ordered Mg0.75Zn0.125Cd0.125Pt [No. 65] by BLYP (remark: doubtful: it includes the strain energy of another functional's geometry) → ΔEf -0.86 eV per atom